Computed values

When an isolated slab with 5 metal-atom layers built from bulk non-polar Pbcn ZrO2 in the (111) orientation (Miller indices based on a 5.0 × 5.6 × 5.2 Å unit cell, relaxed in-plane lattice constants, areas taken before relaxation, unpassivated) is calculated with PBEsol on r2SCAN+rVV10 geometries (remark: not checked against measurements; the Pbcn crystal isn't quite a minimum; the film left that phase as it relaxed, and what it became depends on the search), the slab energy in excess of the bulk crystal divided by the total area of both surfaces is 0.509 J/m2, the ΔE vs. bulk monoclinic (P21/c) is 312.7 meV per cation and the absolute vacuum-level difference between the two surfaces is 0.00 eV.
We ran PBEsol on r2SCAN+rVV10 geometries on a Pca2_1 HfO2 (011) slab in vacuum (8 cation layers) (polar axis ∥ c, 1 O removed and 1 NH put in instead at each surface of a 37 Å² cell) (remark: not checked against measurements; includes the effect of the field from its faces' net charge; it may have no barrier to the lower form; only metastable) and found that its excess energy normalised to surface area, averaged over both sides, taking the crystal and free NH3 and H2O at 0 K as zero is 2.155 J/m2 and its energy above the monoclinic bulk (space group P21/c), with NH3 and H2O referenced to the free molecules at 0 K is 684.4 meV per cation.